1. titanium vanadium carbide Ti3VC4 (Pm-3m): r2SCAN density 5.14 g/cm³, energy above competing phases 26 meV/atom, cohesive energy 7.01 eV/atom, states at Fermi level 0.29 per eV per atom